[ωB97M-V/SMD//B3LYP-D4 with 12 explicit outer waters and a learned potential's vibrations] aqueous conversion of [TeO2(OH)2]²⁻ (seesaw, singlet) to [TeO3]²⁻ (trigonal pyramidal, singlet), balanced by liquid water (remark: not checked against measurements; unsure by about 10 kJ/mol): ΔG°(25 °C) = 1.0 kJ mol⁻¹
[ωB97M-V/SMD//B3LYP-D4 with no outer waters] aqueous-phase transformation of the distorted octahedral complex [Sn(OH)4(H2O)2] into the trigonal bipyramidal complex [Sn(OH)4(H2O)] (both singlets), balanced by liquid water (remark: not checked against measurements): ΔG°(25 °C) = 6.1 kJ mol⁻¹
[PBE0-D3(BJ)/SMD//B3LYP-D4 with no outer waters] aqueous conversion of [In(C4H3O4)(OH)(H2O)4]⁺ (octahedral, singlet, ligand bound by 1 carboxyl O, protonated at carboxyl O) to [In(C4H3O4)(OH)(H2O)3]⁺ (octahedral, singlet, ligand bound by 2 carboxyl O, protonated at carboxyl O), balanced by liquid water; ligand, in any protonation state: maleate (remark: not checked against measurements): ΔG°(25 °C) = 2.0 kJ mol⁻¹
[PBE0-D3(BJ)/SMD//B3LYP-D4 with no outer waters] aqueous conversion of [Ga(C4H2O4)(H2O)4]⁺ (octahedral, singlet, ligand bound by 2 carboxyl O) to [Ga(C4H2O4)(H2O)5]⁺ (octahedral, singlet, ligand bound by 1 carboxyl O), balanced by liquid water; ligand, in any protonation state: maleate (remark: not checked against measurements): ΔG°(25 °C) = 2.1 kJ mol⁻¹
[r²SCAN-D4/SMD//B3LYP-D4 with no outer waters] the aqueous conversion of [TiF(H2O)5]²⁺ (octahedral, doublet) to [TiF(H2O)6]²⁺ (pentagonal bipyramidal, doublet), balanced by liquid water (remark: not checked against measurements): ΔG°(25 °C) = 25.8 kJ mol⁻¹
[LC-ωPBE-D3(BJ)/SMD//B3LYP-D4 with no outer waters] aqueous conversion of [ScF2(H2O)4]⁺ (octahedral, singlet) to [ScF2(H2O)6]⁺ (dodecahedral, singlet), balanced by liquid water (remark: not checked against measurements): ΔG°(25 °C) = 47.0 kJ mol⁻¹
[PBE0-D3(BJ)/SMD//B3LYP-D4 with no outer waters] aqueous conversion of [WO2(C2H3O2)(OH)3]²⁻ (distorted octahedral, singlet, ligand bound by 1 carboxyl O) to [WO3(C2H3O2)(OH)]²⁻ (trigonal bipyramidal, singlet, ligand bound by 1 carboxyl O), balanced by liquid water; ligand, in any protonation state: acetate (remark: not checked against measurements): ΔG°(25 °C) = -24.1 kJ mol⁻¹
[ωB97M-V/SMD//B3LYP-D4 with 12 explicit outer waters and a learned potential's vibrations] aqueous conversion of [In(H2PO4)(H2O)5]²⁺ (octahedral, singlet, ligand bound by 1 phosphoryl O, protonated at phosphoryl O ×2) to [In(H2PO4)(H2O)6]²⁺ (capped trigonal prismatic, singlet, ligand bound by 1 phosphoryl O, protonated at phosphoryl O ×2), balanced by liquid water; ligand, in any protonation state: phosphate (remark: not checked against measurements; unsure by about 10 kJ/mol): ΔG°(25 °C) = 20.0 kJ mol⁻¹